Si–C bond cleavage by H3PO4 in the low-k organosilicate cluster model Si(OSiH3)2(OH)-CH3 in aqueous solution, 3 further explicit waters, etchant at 1 mol/L, a second alternative to the lowest path found, dissociative path / r2SCAN-D4/SMD//B3LYP-D4 (remark: this method missed its lab check; rough, as a constrained structure stands in for a saddle) / Gibbs free energy of activation ΔG‡ at 25 °C for the greatest climb from the reactants or any previously reached minimum 176.9 kJ mol⁻¹
the aqueous cleavage of the Si-Si bond of Si(SiH3)F2-SiH3 (a cluster model of silicon) by OH⁻, 1 further explicit water, etchant at 1 mol/L, associative path / LC-ωPBE-D3(BJ)/SMD//B3LYP-D4 (remark: this method missed its lab check; with so few waters the barrier may be far off) / Gibbs free energy of activation ΔG‡ at 25 °C for the greatest climb from the reactants or any previously reached minimum 55.8 kJ mol⁻¹ / common logarithm of the transition-state theory (TST) rate per bond per second in 1 molar etchant at 25 °C 3.0